Calculated properties

Zn₂H₃(BF₄) (Cm); a fit to the RPA's screening (on r2SCAN's bands); inverse screening length 1.29 Å⁻¹
NaBiTe₂ (I4₁/amd); r2SCAN+rVV10; net magnetization 0.00 μ_B/atom
RbLiS (P4/nmm); derived from HSE06 and from r2SCAN's bands with HSE06's correction to the gap (with spin-orbit coupling); theoretical energy gap including spin-orbit interaction 3.80 eV
BaThTe₂ (P6₃/mmc); r²SCAN; bandwidth of hyperbolic dispersion 0.00 eV; C* 19; lightness index L* 54; CIELAB red–green component 1; CIE b* 19; minimum plasma energy over polarizations 2.10 eV
SrAgO₂ (P4/mmm); r2SCAN+rVV10; theoretical electronic band gap 0.00 eV
PmNbO₄ (C2/c); r²SCAN (remark: 4f moments left out); net magnetization 0.00 μ_B/atom
CuAuCl₄ (C2/c); r²SCAN; effective hole mass mh* along the direction of largest mass 11.09 m0; hole density-of-states effective mass 3.71 m0; splitting between the top two valence bands at the VBM 0.19 eV; smallest separation ΔE_min to the next band for near-edge hole states 0.09 eV
orthorhombic barium digermanide; r²SCAN; optical dielectric constant 12.02
ordered In₀.₂₅Ga₀.₇₅Se (R3m); an independent-particle absorption spectrum (r2SCAN+rVV10, shifted to HSE06's gap); Δn(589 nm) 0.012; n(589 nm) 2.94; theoretical absorption onset relative to the band gap 0.21 eV
Pb(IO₃)F (Pca2₁); r2SCAN+rVV10; net magnetization 0.00 μ_B/atom
FeIr₃ (P4/mmm); r²SCAN; theoretical density 19.14 g/cm3; ΔE vs. competing phases 51 meV/atom; atomisation energy per atom 6.57 eV/atom; DOS at the Fermi level 0.73 per eV per atom; vs experiment: FeIr3 (chengdeite, Pm-3m): density 19.3 g/cm³ (X-ray density)
RbAg₂PO₄ (I4̄2m); DD-r2SCANH with spin-orbit coupling; theoretical electronic band gap 4.13 eV
Y5In2As (Cmcm); r2SCAN, from the Fermi surface; direction-averaged plasma frequency 1.23 eV
RbLi₂Au₃Bi₂ (R3̄m); r²SCAN; E_form -0.35 eV/atom
Ir₃Pt₂B (R3m); r²SCAN; theoretical density 20.17 g/cm3; ΔE vs. competing phases 163 meV/atom; atomisation energy per atom 6.47 eV/atom; DOS at the Fermi level 0.81 per eV per atom
Rb₂Sn₂O₃ (Pmmn); HSE06; theoretical Eg (direct) 1.91 eV
Na2Pb2O3 (R32); r²SCAN; theoretical density 6.45 g/cm3; atomisation energy per atom 3.65 eV/atom
BaAg2GeSe4 (I222); r2SCAN+rVV10 with independent particles and HSE06's gap, at long wavelengths; independent-particle birefringence Δn in the long-wavelength limit 0.188; long-wavelength refractive index (IPA) 2.64
LiGaCl₄ (lithium tetrachlorogallate) (P2₁/c); HSE06; theoretical Eg (direct) 6.00 eV
wolframite InTaO4 (P2/c); HSE06; theoretical Eg (direct) 5.50 eV
KP₂N₃F₂ (P31m); r²SCAN; theoretical density 2.77 g/cm3; ΔE vs. competing phases -26 meV/atom; atomisation energy per atom 4.48 eV/atom
cubic Ba₃AsI₃; r2SCAN+rVV10; net magnetization 0.00 μ_B/atom
Na₃VO₄ (trisodium vanadate) (I4̄2m); HSE06; theoretical Eg (direct) 5.22 eV
cubic perovskite BaNbO₃; PBEsol; net magnetization 0.00 μ_B/atom
δ-potassium hexafluoroaluminate; r2SCAN+rVV10; theoretical density 2.80 g/cm3; ΔE vs. competing phases 21 meV/atom; atomisation energy per atom 4.64 eV/atom
AuZnGe (F4̄3m); LDA; net magnetization 0.00 μ_B/atom
TiB₁₂ (Fm3̄m); r²SCAN; theoretical density 2.98 g/cm3; ΔE vs. competing phases 159 meV/atom; atomisation energy per atom 6.17 eV/atom; DOS at the Fermi level 0.13 per eV per atom
Rb4Au7Tl2 (R-3m); r²SCAN; bandwidth of hyperbolic dispersion 0.00 eV; C* 9; lightness index L* 79; CIELAB red–green component -7; CIE b* 6; minimum plasma energy over polarizations 2.14 eV
AlNBr₄ (C2/m); rev-vdW-DF2; net magnetization 0.00 μ_B/atom
Ac₄MgAlSi₆ (P6₃/mmc); r²SCAN; E_form -0.58 eV/atom
ZrFe₂Si₂ (I4/mmm); r2SCAN, for the best-conducting or the mean polarisation (remark: above a zero of ε1 at 0.60 eV that is too damped to count); lowest plasmon energy for the most conductive or the average polarisation 19.11 eV
Mg₂ThSiN₄ (I4̄2m); r²SCAN; volume per atom 12.2 Å³ per atom